Relaxed structures from a DFT study of AlH(N(CH3)2)2 adsorbed on Al-terminated Ni2Al3(10-11)

They can include metastable forms and reference structures, such as a clean host or a free molecule. Learned potentials proposed many of the starting structures, and made any amorphous part.

A slab (Al61C4H13N2Ni30), relaxed in rev-vdW-DF2 with the first 50 atoms held:
110
Lattice="11.7163 0 0 -5.5533 10.3166 0 0 0 25" pbc="T T F"
Al 5.361 1.13 6
Al 1.908 3.193 6
Al -1.546 5.256 6
Al 6.716 7.32 6
Al 3.262 9.383 6
Al 2.685 0.572 6.107
Al 8.154 1.882 6.054
Al -0.769 2.635 6.107
Al 4.7 3.946 6.054
Al 7.493 4.698 6.107
Al 1.246 6.009 6.054
Al 4.039 6.762 6.107
Al -2.208 8.072 6.054
Al 0.585 8.825 6.107
Al 6.055 10.136 6.054
Ni 9.837 0.777 7.418
Ni 6.383 2.841 7.418
Ni 2.929 4.904 7.418
Ni -0.524 6.967 7.418
Ni -3.978 9.031 7.418
Ni 7.162 0.221 7.528
Ni 3.708 2.284 7.528
Ni 0.254 4.348 7.528
Ni -3.2 6.411 7.528
Ni 5.063 8.474 7.528
Al 2.598 0.427 8.839
Al -0.856 2.49 8.839
Al 7.407 4.553 8.839
Al 3.953 6.617 8.839
Al 0.499 8.68 8.839
Al 5.391 1.179 8.892
Al 8.184 1.932 8.946
Al 1.937 3.243 8.892
Al 4.73 3.995 8.946
Al -1.517 5.306 8.892
Al 1.276 6.059 8.946
Al 6.746 7.369 8.892
Al -2.178 8.122 8.946
Al 3.292 9.433 8.892
Al 6.085 10.185 8.946
Ni 7.074 0.074 10.257
Ni 3.62 2.138 10.257
Ni 0.166 4.201 10.257
Ni -3.287 6.264 10.257
Ni 4.975 8.328 10.257
Ni 0.945 1.582 10.366
Ni 9.207 3.645 10.366
Ni 5.753 5.708 10.366
Ni 2.299 7.771 10.366
Ni -1.155 9.835 10.366
Al 1.196 5.915 11.645
Al -2.255 7.993 11.626
Al 5.995 10.046 11.646
Al 2.618 0.444 11.694
Al 5.428 1.241 11.745
Al 8.095 1.796 11.707
Al -0.855 2.526 11.713
Al 1.963 3.289 11.747
Al 4.652 3.853 11.707
Al 7.394 4.532 11.724
Al 3.984 6.635 11.713
Al 0.504 8.706 11.694
Al 3.32 9.477 11.747
Al -1.492 5.351 11.753
Al 6.774 7.413 11.753
Ni 0.847 1.418 13.117
Ni 2.201 7.608 13.118
Ni -1.289 9.611 13.204
Ni 9.88 0.851 13.256
Ni 9.09 3.454 13.254
Ni 2.974 4.977 13.255
Ni 5.641 5.515 13.253
Ni -0.45 7.068 13.252
Ni -3.926 9.144 13.252
Ni 6.462 2.973 13.522
Al -2.462 7.646 14.349
Al 2.727 0.706 14.428
Al 5.33 1.079 14.372
Al 1.8 3.217 14.43
Al 7.721 5.08 14.409
Al -1.361 5.175 14.424
Al 6.556 7.445 14.424
Al 0.684 8.928 14.427
Al 3.336 9.299 14.43
Al -0.739 2.62 14.468
Al 1.175 5.858 14.456
Al 4.012 6.782 14.468
Al 5.956 10.002 14.457
Al 8.093 1.513 14.626
Al 4.404 3.718 14.626
Al 6.638 3.267 15.955
H 7.503 4.714 16.159
N 7.87 1.979 16.667
N 4.921 3.745 16.668
H 9.466 3.383 16.811
H 5.407 5.814 16.812
H 6.417 0.465 17.032
H 4.269 1.749 17.031
C 9.068 2.512 17.35
H 9.857 1.739 17.399
C 4.827 5.051 17.351
H 3.774 5.383 17.401
C 7.324 0.881 17.493
C 4.211 2.745 17.493
H 8.058 0.06 17.576
H 3.141 3.007 17.579
H 8.825 2.821 18.383
H 5.215 4.982 18.384
H 7.084 1.244 18.509
H 4.647 2.702 18.508

A slab (Al61C4H13N2Ni30), relaxed in rev-vdW-DF2 with the first 50 atoms held:
110
Lattice="11.7163 0 0 -5.5533 10.3166 0 0 0 25" pbc="T T F"
Al 5.361 1.13 6
Al 1.908 3.193 6
Al -1.546 5.256 6
Al 6.716 7.32 6
Al 3.262 9.383 6
Al 2.685 0.572 6.107
Al 8.154 1.882 6.054
Al -0.769 2.635 6.107
Al 4.7 3.946 6.054
Al 7.493 4.698 6.107
Al 1.246 6.009 6.054
Al 4.039 6.762 6.107
Al -2.208 8.072 6.054
Al 0.585 8.825 6.107
Al 6.055 10.136 6.054
Ni 9.837 0.777 7.418
Ni 6.383 2.841 7.418
Ni 2.929 4.904 7.418
Ni -0.524 6.967 7.418
Ni -3.978 9.031 7.418
Ni 7.162 0.221 7.528
Ni 3.708 2.284 7.528
Ni 0.254 4.348 7.528
Ni -3.2 6.411 7.528
Ni 5.063 8.474 7.528
Al 2.598 0.427 8.839
Al -0.856 2.49 8.839
Al 7.407 4.553 8.839
Al 3.953 6.617 8.839
Al 0.499 8.68 8.839
Al 5.391 1.179 8.892
Al 8.184 1.932 8.946
Al 1.937 3.243 8.892
Al 4.73 3.995 8.946
Al -1.517 5.306 8.892
Al 1.276 6.059 8.946
Al 6.746 7.369 8.892
Al -2.178 8.122 8.946
Al 3.292 9.433 8.892
Al 6.085 10.185 8.946
Ni 7.074 0.074 10.257
Ni 3.62 2.138 10.257
Ni 0.166 4.201 10.257
Ni -3.287 6.264 10.257
Ni 4.975 8.328 10.257
Ni 0.945 1.582 10.366
Ni 9.207 3.645 10.366
Ni 5.753 5.708 10.366
Ni 2.299 7.771 10.366
Ni -1.155 9.835 10.366
Al 1.214 5.923 11.639
Al -2.259 7.985 11.633
Al 5.994 10.066 11.639
Al 2.618 0.462 11.711
Al 5.427 1.239 11.713
Al 8.084 1.794 11.71
Al -0.859 2.499 11.701
Al 4.656 3.842 11.71
Al -1.475 5.343 11.749
Al 3.963 6.619 11.701
Al 6.758 7.424 11.749
Al 0.521 8.714 11.71
Al 1.962 3.294 11.768
Al 7.433 4.597 11.769
Al 3.325 9.478 11.768
Ni 0.846 1.393 13.181
Ni 9.107 3.47 13.209
Ni 5.647 5.537 13.21
Ni -0.449 7.05 13.242
Ni 2.181 7.594 13.18
Ni -3.941 9.136 13.242
Ni -1.275 9.633 13.168
Ni 9.836 0.908 13.327
Ni 6.437 2.93 13.277
Ni 3.046 4.964 13.328
Al 5.358 1.12 14.335
Al -0.655 2.755 14.406
Al 2.02 3.122 14.447
Al -1.54 5.26 14.428
Al 1.102 5.692 14.394
Al 4.09 6.918 14.408
Al 6.716 7.328 14.428
Al -2.382 7.781 14.393
Al 3.146 9.448 14.447
Al 5.845 9.859 14.395
Al 2.729 0.595 14.476
Al 0.585 8.874 14.476
Al 7.547 4.789 14.596
Al 8.033 1.82 14.742
Al 4.704 3.807 14.742
N 7.944 2.088 16.741
N 4.984 3.849 16.742
H 9.728 3.256 16.867
Al 6.983 3.841 16.903
H 5.155 5.974 16.875
H 6.384 0.675 17.089
H 4.493 1.802 17.085
H 9.957 1.502 17.169
H 3.505 5.335 17.171
C 9.28 2.361 17.33
C 4.583 5.151 17.334
H 8.007 0.091 17.506
C 7.348 0.979 17.52
C 4.296 2.792 17.518
H 3.201 2.944 17.504
H 9.196 2.547 18.414
H 4.784 5.162 18.419
H 7.216 4.232 18.451
H 7.198 1.289 18.57
H 4.639 2.807 18.568

A slab (Al61C4H13N2Ni30), relaxed in rev-vdW-DF2 with the first 50 atoms held:
110
Lattice="11.7163 0 0 -5.5533 10.3166 0 0 0 25" pbc="T T F"
Al 5.361 1.13 6
Al 1.908 3.193 6
Al -1.546 5.256 6
Al 6.716 7.32 6
Al 3.262 9.383 6
Al 2.685 0.572 6.107
Al 8.154 1.882 6.054
Al -0.769 2.635 6.107
Al 4.7 3.946 6.054
Al 7.493 4.698 6.107
Al 1.246 6.009 6.054
Al 4.039 6.762 6.107
Al -2.208 8.072 6.054
Al 0.585 8.825 6.107
Al 6.055 10.136 6.054
Ni 9.837 0.777 7.418
Ni 6.383 2.841 7.418
Ni 2.929 4.904 7.418
Ni -0.524 6.967 7.418
Ni -3.978 9.031 7.418
Ni 7.162 0.221 7.528
Ni 3.708 2.284 7.528
Ni 0.254 4.348 7.528
Ni -3.2 6.411 7.528
Ni 5.063 8.474 7.528
Al 2.598 0.427 8.839
Al -0.856 2.49 8.839
Al 7.407 4.553 8.839
Al 3.953 6.617 8.839
Al 0.499 8.68 8.839
Al 5.391 1.179 8.892
Al 8.184 1.932 8.946
Al 1.937 3.243 8.892
Al 4.73 3.995 8.946
Al -1.517 5.306 8.892
Al 1.276 6.059 8.946
Al 6.746 7.369 8.892
Al -2.178 8.122 8.946
Al 3.292 9.433 8.892
Al 6.085 10.185 8.946
Ni 7.074 0.074 10.257
Ni 3.62 2.138 10.257
Ni 0.166 4.201 10.257
Ni -3.287 6.264 10.257
Ni 4.975 8.328 10.257
Ni 0.945 1.582 10.366
Ni 9.207 3.645 10.366
Ni 5.753 5.708 10.366
Ni 2.299 7.771 10.366
Ni -1.155 9.835 10.366
Al 8.105 1.8 11.641
Al 1.204 5.923 11.628
Al -2.26 7.993 11.626
Al 6.01 10.047 11.618
Al 5.44 1.232 11.742
Al -0.843 2.5 11.698
Al 4.633 3.849 11.691
Al 7.409 4.55 11.695
Al 3.95 6.621 11.688
Al 0.503 8.698 11.705
Al 2.624 0.473 11.751
Al 1.951 3.289 11.789
Al -1.495 5.344 11.769
Al 6.763 7.396 11.768
Al 3.315 9.466 11.779
Ni 0.837 1.359 13.201
Ni 9.125 3.46 13.173
Ni 5.66 5.554 13.172
Ni -0.456 7.027 13.245
Ni 2.172 7.598 13.179
Ni -3.956 9.068 13.229
Ni -1.295 9.656 13.23
Ni 9.863 0.87 13.261
Ni 6.395 2.947 13.295
Ni 3.017 4.982 13.274
Al 5.817 9.787 14.343
Al 7.965 1.647 14.404
Al -0.681 2.697 14.44
Al 7.582 4.781 14.419
Al 1.109 5.692 14.386
Al 4.081 6.9 14.408
Al -2.381 7.726 14.354
Al 0.591 8.892 14.449
Al 5.266 1.169 14.452
Al 2.011 3.101 14.49
Al -1.507 5.205 14.477
Al 6.708 7.283 14.493
Al 3.174 9.403 14.499
Al 2.552 0.391 14.622
Al 4.69 3.955 14.666
H 5.09 1.232 16.249
Al 3.607 2.129 16.337
N 2.628 0.459 16.698
N 4.595 3.783 16.737
H 0.768 1.462 16.9
H 2.815 4.924 16.934
H -1.213 9.531 16.899
H 6.506 2.875 16.955
H -4.865 10 17.147
H -2.779 8.702 17.178
C 1.295 0.593 17.321
H 6.459 4.621 17.348
H 4.322 5.829 17.288
C -2.218 9.644 17.33
C 5.903 3.669 17.417
C 3.812 4.853 17.392
H 1.39 0.734 18.413
H -2.117 9.807 18.418
H 5.764 3.429 18.487
H 3.691 4.64 18.47

A slab (Al61C4H13N2Ni30), relaxed in rev-vdW-DF2 with the first 50 atoms held:
110
Lattice="11.7163 0 0 -5.5533 10.3166 0 0 0 25" pbc="T T F"
Al 5.361 1.13 6
Al 1.908 3.193 6
Al -1.546 5.256 6
Al 6.716 7.32 6
Al 3.262 9.383 6
Al 2.685 0.572 6.107
Al 8.154 1.882 6.054
Al -0.769 2.635 6.107
Al 4.7 3.946 6.054
Al 7.493 4.698 6.107
Al 1.246 6.009 6.054
Al 4.039 6.762 6.107
Al -2.208 8.072 6.054
Al 0.585 8.825 6.107
Al 6.055 10.136 6.054
Ni 9.837 0.777 7.418
Ni 6.383 2.841 7.418
Ni 2.929 4.904 7.418
Ni -0.524 6.967 7.418
Ni -3.978 9.031 7.418
Ni 7.162 0.221 7.528
Ni 3.708 2.284 7.528
Ni 0.254 4.348 7.528
Ni -3.2 6.411 7.528
Ni 5.063 8.474 7.528
Al 2.598 0.427 8.839
Al -0.856 2.49 8.839
Al 7.407 4.553 8.839
Al 3.953 6.617 8.839
Al 0.499 8.68 8.839
Al 5.391 1.179 8.892
Al 8.184 1.932 8.946
Al 1.937 3.243 8.892
Al 4.73 3.995 8.946
Al -1.517 5.306 8.892
Al 1.276 6.059 8.946
Al 6.746 7.369 8.892
Al -2.178 8.122 8.946
Al 3.292 9.433 8.892
Al 6.085 10.185 8.946
Ni 7.074 0.074 10.257
Ni 3.62 2.138 10.257
Ni 0.166 4.201 10.257
Ni -3.287 6.264 10.257
Ni 4.975 8.328 10.257
Ni 0.945 1.582 10.366
Ni 9.207 3.645 10.366
Ni 5.753 5.708 10.366
Ni 2.299 7.771 10.366
Ni -1.155 9.835 10.366
Al 4.66 3.855 11.638
Al 1.187 5.932 11.631
Al -2.248 7.987 11.63
Al 6.011 10.056 11.63
Al 2.616 0.444 11.711
Al 8.087 1.789 11.696
Al -0.853 2.509 11.706
Al 7.412 4.553 11.7
Al 3.952 6.64 11.699
Al 3.35 9.486 11.706
Al 5.409 1.222 11.8
Al 1.959 3.285 11.766
Al -1.498 5.338 11.779
Al 6.768 7.403 11.774
Al 0.532 8.73 11.76
Ni 0.842 1.394 13.174
Ni 9.092 3.455 13.235
Ni 2.991 4.98 13.243
Ni 5.634 5.549 13.162
Ni 2.153 7.569 13.208
Ni -1.256 9.62 13.215
Ni 9.868 0.899 13.261
Ni 6.468 2.912 13.292
Ni -0.481 7.045 13.271
Ni -3.958 9.111 13.255
Al 3.152 9.428 14.316
Al 4.581 3.716 14.409
Al 7.518 4.805 14.427
Al 1.076 5.676 14.383
Al 4.058 6.864 14.436
Al -2.419 7.761 14.369
Al 5.837 9.864 14.384
Al 2.704 0.589 14.459
Al 5.31 1.129 14.511
Al -0.689 2.71 14.452
Al 1.964 3.135 14.461
Al -1.555 5.23 14.482
Al 6.657 7.321 14.493
Al 8.055 1.698 14.701
Al 0.568 8.794 14.664
N 7.974 1.603 16.71
N 0.581 8.839 16.672
Al 6.288 0.519 16.811
H -1.525 9.115 16.84
H 9.423 0.061 16.947
H 6.751 3.336 16.911
H 2.614 8.263 16.927
H -0.964 7.432 17.124
H 8.494 3.61 17.229
H 1.435 6.963 17.25
H 10.015 1.695 17.346
C -0.725 8.499 17.285
C 9.14 1.021 17.405
C 7.658 2.898 17.359
C 1.624 8.049 17.356
H 5.822 0.783 18.334
H 7.47 2.761 18.438
H 1.643 8.287 18.435
H -0.712 8.701 18.37
H 8.907 0.851 18.472
